First-principles data

Crystal	Symmetry	System	Functional	WF [eV]
monoclinic Ti₃TaOs₅Ge(10-1) surface	#11	-	DFT (r2SCAN)	4.0
trigonal Sc₂RhTe₆(0001) surface	#162	-	rev-vdW-DF2	5.3
ErRh3Ge2	Imma	(011) surface	DFT (r2SCAN)	3.4
trigonal Ti₄Pt₂CN₂(0001) surface	#164	-	DFT (r2SCAN)	4.3